crystal & space group & system & functional & remark & result \\
\hline
rhombohedral ordered In$_{0.5}$Ga$_{0.5}$F$_{3}$ & R$\bar{3}$, No. 148 & (11$\bar{2}$0) surface, 12.9 Å thick layer & DFT (PBEsol) & - & CBM depth below vacuum 6.59 eV \\
orthorhombic ordered CoAs$_{0.25}$Sb$_{0.75}$ & Pmm2, No. 25 & - & rVV10 & - & electronic DOS in a window of about ±0.4 eV centered on the Fermi energy 0.689 states/eV per atom \\
NbMo3 & Fm-3m & (110) surface, 11.2 Å film & DFT (PBEsol) & doubtful & electronic DOS in a window of about ±0.2 eV centered on the Fermi energy 0.765 states/eV per atom \\
tetragonal CaPtAuAl$_{2}$ & P4/nmm, No. 129 & neutral vacant Al site (5-fold site), supercell size: 30 atoms & DFT (r2SCAN) & - & mean radial shift ⟨Δr⟩ of the defect's first neighbours (negative if inward) -0.066 Å; greatest distance moved by any host atom 0.144 Å \\
TaWCN & P-6m2 & - & DFT (r2SCAN) & - & calculated bandgap 0.00 eV \\
tetragonal K$_{2}$VFCl$_{4}$ & P4/mmm, No. 123 & neutral vacant K site, pure-element reservoirs, 32-atom supercell & DFT (r2SCAN) & - & formation enthalpy 3.90 eV \\
monoclinic Sr$_{4}$Hf$_{3}$TiO$_{11}$ & Pm, No. 6 & - & SevenNet-0 (machine-learned potential) & - & ΔE$_{f}$ -3.18 eV/atom \\
NbPd6Cu & P4/mmm & neutral Pd vacancy (next to 4 Nb and 8 Pd), 32-atom cell, from the pure elements & N12 & doubtful: it includes the strain energy of another functional's geometry & formation enthalpy 2.06 eV \\
orthorhombic ordered Hf$_{0.25}$Zr$_{0.75}$Bi & Pmmn, No. 59 & Sc substituting for Hf, 1 out of 4 & DFT (r2SCAN) & - & electronic DOS in a window of about ±0.4 eV centered on the Fermi energy 0.543 states/eV per atom \\
SrHF & P4/nmm & (101) surface, 13.3 Å film & MS0 & - & IP 5.04 eV \\
rhombohedral TeO$_{3}$ & R$\bar{3}$c, No. 167 & Ta substituting for Te, doped with 25% tantalum & DFT (r2SCAN) & - & total magnetic moment per cell 1 Bohr magnetons; maximum site-projected spin moment 0.142 Bohr magnetons \\
Y$_{3}$PtZn$_{3}$Si$_{2}$ & - & film with its surfaces parallel to the (10$\bar{1}$0) planes, film thickness ~12 Å, plane indexed on the ordered lattice, La replacing the outermost Y atoms & HSE12 & - & calculated bandgap 0.00 eV \\
orthorhombic TaW$_{6}$Mo & Cmmm, No. 65 & Pb substituting for Mo, 1 out of 4 & r2SCAN+rVV10 & - & substitutional energy 3.49 eV \\
triclinic PtGe$_{2}$ & P$\bar{1}$, No. 2 & neutral Pt-on-Ge antisite defect (site 1 of 2), supercell size: 36 atoms & DFT (r2SCAN) & - & mean radial shift ⟨Δr⟩ of the defect's first neighbours (negative if inward) 0.003 Å; greatest distance moved by any host atom 0.417 Å \\
rhombohedral Y$_{8}$CN$_{3}$ & R$\bar{3}$m, No. 166 & Hf substituting for Y (next to 3 N), 1 out of 32 & DFT (PBEsol) & - & electronic DOS in a window of about ±0.4 eV centered on the Fermi energy 0.803 states/eV per atom \\
triclinic InGaB$_{2}$As$_{4}$ & P1, No. 1 & (010) surface, 7.4 Å thick layer & BEEF-vdW & doubtful: it includes the strain energy of another functional's geometry & surface energy γ 0.47 J/m2 \\
monoclinic MgAgInSeS$_{2}$ & Cm, No. 8 & - & PET-OMat-S (machine-learned potential) & - & ΔE$_{f}$ -0.72 eV/atom \\
orthorhombic La$_{3}$GeS$_{2}$ & Immm, No. 71 & (001) surface, 6.3 Å thick layer & DFT-LDA & doubtful: it includes the strain energy of another functional's geometry & surface energy γ 1.06 J/m2 \\
trigonal Zr$_{6}$PtGe$_{2}$ & P31m, No. 157 & neutral Pt-on-Ge antisite defect, supercell size: 27 atoms & hybrid DFT (HSE06) & - & electronic DOS in a window of about ±0.4 eV centered on the Fermi energy 0.707 states/eV per atom \\
PtIn$_{2}$ & - & film with its surfaces parallel to the (101) planes, ~11 Å thick, outermost In replaced by Cd & hybrid DFT (HSE06) & - & calculated bandgap 0.00 eV \\
WNb₅CN₅ & Cm & neutral V_{N} center (site 3 of 5), 36-site supercell, all Δμ = 0 relative to the elemental phases & PET-MAD-S 1.6 (machine-learned potential) & - & formation enthalpy 1.92 eV \\
rhombohedral ordered In$_{0.75}$Ga$_{0.25}$Se & R3m, No. 160 & - & HSE06+D3(BJ) & - & calculated maximum bandgap in the neighbourhood of the Fermi energy 1.109 eV; calculated ε(lowest unoccupied) − ε(highest occupied) 1.109 eV \\
orthorhombic ordered Mg$_{0.5}$Hg$_{0.5}$S & Pna2$_{1}$, No. 33 & (010) surface, 8.1 Å thick layer & TM & - & IP 6.19 eV \\
hexagonal La$_{2}$PdSi$_{3}$ & P6/mmm, No. 191 & As substituting for Si, 1 out of 12 & DFT (r2SCAN) & - & unit-cell edge length a 8.323 Å; length of lattice vector c 4.419 Å; average distance from the dopant site to its 3 nearest neighbors 2.474 Å; change in average atomic volume 0.304 % \\